DFT results

compound; space group; case; lab value; functional; remark; result
Fe3Co2Ni5; P3m1; -; -; DFT (PBEsol); -; formation energy from the elements 0.0 eV per atom
CdBiO3; R3; -; -; DFT-LDA; -; atomic volume 14 Å³/atom
Cs2Zn2STe2; C2/m; (110) surface, 4.1 Å film; -; r2SCAN+rVV10+SOC; doubtful: it includes the strain energy of another functional's geometry; surface energy σ 0.3 J/m²
Ti2VC2; C2/m; neutral vanadium on the Ti site (4-fold site), 30-atom supercell; -; r2SCAN meta-GGA; -; "average nearest-neighbor outward relaxation at the defect site -0.040 Å; maximum atomic displacement in the host lattice 0.050 Å"
Ba2AgCu; P-1; neutral Ag vacancy, 32-atom cell, from the pure elements; -; WC; doubtful: it includes the strain energy of another functional's geometry; formation energy E_f 1.2 eV
wolframite-type MgWO4; P2/c; Ag substituting for Mg, 1 in 4; undoped MgWO4 (wolframite, P2/c): band gap = 4.06 eV (direct, optical absorption); DD-RSH-CAM; doubtful; calculated largest gap near EF 3.300 eV
Ti5CuSb2; C2/c; Li dopant on a Cu site (LiCu), 1 out of 4; -; r2SCAN meta-GGA; -; "unit cell dimension a 11.61 Å; unit-cell parameter b 10.41 Å; unit-cell parameter c 5.133 Å; average nearest-neighbor distance at the 10-coordinate dopant site 2.701 Å; change in cell volume per atom 0.440 %"
In4Ga2Te3Se3; P3m1; neutral Ga on the Se site (GaSe) (site 2 of 3), vs. pure elements, 36 atoms/cell; -; r2SCAN+rVV10; -; formation energy E_f 3.2 eV
(11-20) ilmenite-type NiTiO3 surface; -; 10.0 Å thick layer; -; rigid-ion Morse (force field); not the ground state; surface energy σ 1.8 J/m²
K2AgAuC4; Pmmm; -; -; r2SCAN+D3(BJ); doubtful: it includes the strain energy of another functional's geometry; formation energy referenced to the P42/mmc phases of KAgC2 and KAuC2 -0.486 meV/atom
Zr2TiNb3N6; P3m1; neutral Zr-site vacancy (VZr) (site 1 of 2), vs. pure elements, 48 atoms/cell; -; DFT (PBEsol); -; formation energy E_f 3.4 eV
(101) CoCuSn4 surface; P4/mmm; 14.4 Å thick layer; -; r2SCAN meta-GGA; -; average DOS within approximately ±0.2 eV of the Fermi level 0.446 states/eV per atom